Crystal, Case, Method, Remark, "Mean cation–anion bond length in cation layer 1 (numbered from the surface, average of the two faces) [angstrom]", "Mean cation–anion bond length in cation layer 2 (numbered from the surface, average of the two faces) [angstrom]", "Mean cation–anion bond length in cation layer 3 (numbered from the surface, average of the two faces) [angstrom]"
a free-standing (111) film of 5 cation layers cut from non-polar orthorhombic (Pbcn) Hf0.5Zr0.5O2, "indexed on a 4.9 × 5.7 × 5.2 Å cell, Hf and Zr in alternate planes, in-plane lattice relaxed, with areas as cut, bare", r2SCAN+rVV10, "not checked against measurements; the film left that phase as it relaxed, and what it became depends on the search", 2.137, 2.125, 2.124